First-principles data

Crystal; Case; Theory; Remark; Ag magnetic moment (Hirshfeld) [μ_B]; Total spin moment M_tot [μ_B]
lone Ag atom on a substrate-free pristine 1T-HfS2 single layer; at the highest point of the minimum-energy path through the sheet; r²SCAN+rVV10; the spin state depends on the k-mesh; 0.00; 1